Simulation summary

## ferberite (FeWO4), gap: HSE06, wavelength: 589, thickness: 500
r2SCAN+U with independent particles and HSE06's gap, at 589 nm results
sub-direct-gap refractive index n(589 nm): 2.46
optical birefringence at λ = 589 nm (provided ħω is below the direct bandgap): 0.202

## triclinic LiSi3BO8 (P1, triclinic), gap: HSE06, wavelength: 589, thickness: 500
r2SCAN with independent particles and HSE06's gap, at 589 nm results
sub-direct-gap refractive index n(589 nm): 1.55
optical birefringence at λ = 589 nm (provided ħω is below the direct bandgap): 0.008

## rhombohedral Mg2AlNbO6 (R3, rhombohedral), gap: HSE06, wavelength: 589, thickness: 500
r2SCAN with independent particles and HSE06's gap, at 589 nm results
sub-direct-gap refractive index n(589 nm): 1.96
optical birefringence at λ = 589 nm (provided ħω is below the direct bandgap): 0.091

## fergusonite YNbO4, gap: HSE06, wavelength: 589, thickness: 500
r2SCAN with independent particles and HSE06's gap, at 589 nm results
sub-direct-gap refractive index n(589 nm): 2.14
optical birefringence at λ = 589 nm (provided ħω is below the direct bandgap): 0.118

## InGaS3 (Cmc21), gap: G0W0, wavelength: 589, thickness: 500
r2SCAN with independent particles and G0W0's gap, at 589 nm results
sub-direct-gap refractive index n(589 nm): 2.54
optical birefringence at λ = 589 nm (provided ħω is below the direct bandgap): 0.102

## monoclinic NaScGeS4 (C2/m, monoclinic), gap: G0W0, wavelength: 589, thickness: 500
r2SCAN with independent particles and G0W0's gap, at 589 nm results
sub-direct-gap refractive index n(589 nm): 2.25
optical birefringence at λ = 589 nm (provided ħω is below the direct bandgap): 0.212

## monoclinic MnF3 (C2/c, monoclinic), gap: HSE06, wavelength: 589, thickness: 500
r2SCAN+U with independent particles and HSE06's gap, at 589 nm results
sub-direct-gap refractive index n(589 nm): 1.88
optical birefringence at λ = 589 nm (provided ħω is below the direct bandgap): 0.240

## orthorhombic TlBaF5 (P2_12_12_1, orthorhombic), gap: HSE06, wavelength: 589, thickness: 500
r2SCAN+rVV10 with independent particles and HSE06's gap, at 589 nm results
sub-direct-gap refractive index n(589 nm): 1.69
optical birefringence at λ = 589 nm (provided ħω is below the direct bandgap): 0.056